{"compound": "Ti3W2Pt2C4", "space_group": "R-3m", "method": "r²SCAN", "bulk modulus B_0 [GPa]": 274}
{"compound": "PbSm2ZrO7", "space_group": "P4122", "system": "(101) surface", "method": "r²SCAN", "remark": "may be polar", "γ_surf [J m⁻²]": 1.04}
{"compound": "B4As3S4", "space_group": "P312", "method": "r²SCAN+rVV10", "density [g/cm3]": 3.34, "formation energy ΔE_cp relative to the most competing phases [meV per atom]": 21, "cohesive energy E_c [eV/atom]": 4.58}
{"compound": "Co3Ge2Sb", "space_group": "P6/mmm", "method": "r²SCAN", "heat of formation [eV/atom]": -0.09}
{"compound": "InTaRu2", "space_group": "Fm-3m", "method": "r²SCAN", "density [g/cm3]": 13.05, "formation energy ΔE_cp relative to the most competing phases [meV per atom]": -80, "cohesive energy E_c [eV/atom]": 6.15, "density of states at the Fermi level [per eV per atom]": 0.04}
{"compound": "La8SiTe7", "space_group": "Fm-3m", "method": "r²SCAN+rVV10", "volume per atom [Å^3/atom]": 33.5}
{"compound": "behierite (tantalum borate)", "method": "r²SCAN", "magnetic moment [μ_B/atom]": 0.00}
{"compound": "ordered K0.5Na0.5TaO3", "space_group": "Fm-3m", "method": "HSE", "calculated electronic band gap [eV]": 3.66}
{"compound": "CdLi2SiSe4", "space_group": "I-42m", "method": "r²SCAN", "heat of formation [eV/atom]": -0.96}
{"compound": "CdBe4Te5", "space_group": "I-4m2", "method": "the study of doping limits (r²SCAN+rVV10, against HSE06's band edges)", "n-type pinning energy below the CBM [eV]": 1.00, "p-type doping limit above the VBM [eV]": -0.83, "lower of the n-type and p-type doping limits [eV]": -0.83}
{"compound": "gamma2-Mn5Al8", "space_group": "R3m", "method": "r²SCAN", "heat of formation [eV/atom]": -0.18, "experiment": "formation enthalpy -40.8 kcal/mol (298 K)"}
{"compound": "Ga16In7LaN24", "space_group": "Pm", "method": "HSE", "calculated electronic band gap [eV]": 2.30}